DFT results

Task: estimate the DFT-PBEsol result for LaPtSbO₆ (P312, no. 149) (remark: without LO-TO splitting).
Answer: highest phonon wavenumber at q = 0 (without LO–TO splitting) 665 cm-1

Task: estimate the vdW-DF2 result for TaW₂MoN₄ (Pmm2, no. 25).
Answer: density of states within about 0.2 eV of the Fermi energy 0.499 states/eV per atom

Task: estimate the DFT-r2SCAN result for KLi₂Sb (R3̄m, no. 166).
Answer: hole effective mass mh* harmonically averaged over directions 0.344 mₑ

Task: estimate the HSE12 result for CaGa₂TiO₆ (R3, no. 146).
Answer: calculated band gap 5.5 eV

Q: What does PET-MAD-S 1.6 (machine-learned potential) give for Ga₂SnTe (I4̄2d, no. 122)?
A: The V/N is 30 Å^3/atom.

Q: What does DFT-r2SCAN give for ordered Hg₀.₇₅Zn₀.₂₅S₀.₂₅Te₀.₇₅ (R3m, no. 160) (biaxially strained by -1.2% in the (112̄0) plane)?
A: The E_strain is 1.074 meV/atom and the direction-averaged in-plane stress σip (positive for tension) is -0.698 GPa.

Task: estimate the MACE-MPA-0 (machine-learned potential) result for lithium indium telluride (P3̄m1, no. 164) (at 4 gigapascals).
Answer: frequency of the lowest Γ-point optical mode (negative values denote imaginary frequencies) 87.17 cm-1

Task: estimate the r2SCAN+SOC result for CuZnGe (F-43m).
Answer: E_f 0.0 eV per atom